First-principles data

With DFT (r2SCAN), we obtain for a (001)-oriented surface of NiAl2 in Immm (d_slab = 4.0 Å) a density of states within about 0.2 eV of the Fermi energy of 0.701 states/eV per atom.